formula & space group & case & theory & computed E_gap [eV] \\
\hline
C22H17N & C2 & pressure: 3 GPa & r2SCAN+D3(BJ)-ATM & 2.83 \\
full-Heusler ZrCo2Ga & Fm-3m & - & PBEsol+SOC & 0.00 \\
CaPdSb & P63/mmc & cell parameters taken from SrPdSb & HSE & 0.00 \\
GePt7 & Fm-3m & +2% [110] uniaxial strain & v2-sregTM & 0.00 \\